Calculated properties

Q: What does r²SCAN give for La₂Pt₃Al₅ (Cmc2₁, no. 36)?
A: The La 5d partial density of states at the Fermi level per eV per La atom is 0.75, the La 4f partial density of states at the Fermi level per eV per La atom is 0.10, the Pt 5d partial density of states at the Fermi level per eV per Pt atom is 0.20 and the Al 3p partial density of states at the Fermi level per eV per Al atom is 0.46.